{"formula": "cubic Rb2MoO4 (dirubidium molybdate)", "sg": "Fd-3m, cubic", "xc": "DFT-r2SCAN", "modulus of rigidity [GPa]": 19, "elastic modulus (E) [GPa]": 50}
{"formula": "monoclinic Bi3LuO6", "sg": "P21/c, monoclinic", "xc": "DFT-r2SCAN", "modulus of rigidity [GPa]": 52, "elastic modulus (E) [GPa]": 137}
{"formula": "tetragonal AlIr3Ge3", "sg": "P41212, tetragonal", "xc": "DFT-r2SCAN", "modulus of rigidity [GPa]": 87, "elastic modulus (E) [GPa]": 224}
{"formula": "triclinic Sr2RuPbC24H24Cl8", "sg": "P-1, triclinic", "xc": "r2SCAN+rVV10", "modulus of rigidity [GPa]": 32, "elastic modulus (E) [GPa]": 78}
{"formula": "monoclinic Mo8Ta3Sc9Ge4Si12", "sg": "Pm, monoclinic", "xc": "DFT-r2SCAN", "modulus of rigidity [GPa]": 104, "elastic modulus (E) [GPa]": 256}
{"formula": "cubic nickel diselenide", "xc": "DFT-r2SCAN", "modulus of rigidity [GPa]": 55, "elastic modulus (E) [GPa]": 133}
{"formula": "rhombohedral InScSe2", "sg": "R-3m, rhombohedral", "xc": "DFT-r2SCAN", "modulus of rigidity [GPa]": 27, "elastic modulus (E) [GPa]": 67}
{"formula": "Li2Ga3AlAs2Te4", "sg": "Cm", "xc": "DFT-r2SCAN", "modulus of rigidity [GPa]": 18, "elastic modulus (E) [GPa]": 46}
{"formula": "SnSb2", "sg": "P-3m1", "xc": "DFT-PBEsol", "modulus of rigidity [GPa]": 25, "elastic modulus (E) [GPa]": 66}
{"formula": "monoclinic Cd4AsPI2", "sg": "Pc, monoclinic", "xc": "r2SCAN+rVV10", "modulus of rigidity [GPa]": 10, "elastic modulus (E) [GPa]": 27}
{"formula": "monoclinic (NO)F·3HF", "sg": "Cc, monoclinic", "xc": "r2SCAN+rVV10", "modulus of rigidity [GPa]": 10, "elastic modulus (E) [GPa]": 25}
{"formula": "orthorhombic LaTlSiO4", "sg": "P212121, orthorhombic", "xc": "DFT-r2SCAN", "modulus of rigidity [GPa]": 46, "elastic modulus (E) [GPa]": 119}
{"formula": "orthorhombic InKOS", "sg": "I212121, orthorhombic", "xc": "DFT-r2SCAN", "modulus of rigidity [GPa]": 15, "elastic modulus (E) [GPa]": 39}
{"formula": "monoclinic AlSrLiSb2", "sg": "P2/m, monoclinic", "xc": "DFT-r2SCAN", "modulus of rigidity [GPa]": 27, "elastic modulus (E) [GPa]": 67}
{"formula": "cubic SnAlNb6", "sg": "Pm-3, cubic", "xc": "DFT-PBEsol", "modulus of rigidity [GPa]": 45, "elastic modulus (E) [GPa]": 124}
{"formula": "cubic NiMgTe", "sg": "F-43m, cubic", "xc": "DFT-r2SCAN", "modulus of rigidity [GPa]": 51, "elastic modulus (E) [GPa]": 128}